First-principles data

1. W(110) (clean surface), ordered monolayer of the carboxylic acid C3H6O2 (R-COOH → RCOO* + ½ H2, R = ethyl): optB88-vdW on rev-vdW-DF2 geometries (remark: not checked against measurements; a small difference, which magnifies errors) reaction energy ΔEr per molecule inserted into the monolayer (from 4.04 to 4.72 molecules/nm², negative if downhill) -2.9 eV
2. alpha-phase Al2O3 with a clean exposed (0001) plane, ordered monolayer of the phosphonic acid C6H6F9O3P (R-PO(OH)2 → RPO3H* + H*, R = 1H,1H,2H,2H-perfluorohexyl, H* on a surface anion): optB88-vdW on rev-vdW-DF2 geometries (remark: not checked against measurements; a small difference, which magnifies errors; at one density or more, protons moved, so the layer isn't quite the equation's product; at one density or more, includes a rearrangement of the surface) reaction energy ΔEr per molecule inserted into the monolayer (from 2.04 to 2.56 molecules/nm², negative if downhill) -5.5 eV, reaction energy ΔEr per molecule inserted into the monolayer (from 2.56 to 3.41 molecules/nm², negative if downhill) -2.6 eV